Calculated properties

HSE predicts that rubidium bismuth indium bromide (Rb2BiInBr6) (space group I4/m, #87) has a theoretical direct gap Eg^dir of 1.28 eV. GGA-PBEsol predicts that AcNi (space group P63/mmc) has a mean atomic volume of 27.4 Å^3/atom. r2SCAN, static, by perturbation theory predicts that Ca6La6O27B8 (space group P-62m, #189) has a static powder d_eff of 2.05 pm/V and a maximum co-polarised NLO coefficient d in the static limit of 2.97 pm/V. evGW0 from r2SCAN gives NaLiHgS2 (space group P3m1) an Eg^dir (evGW₀) of 2.18 eV.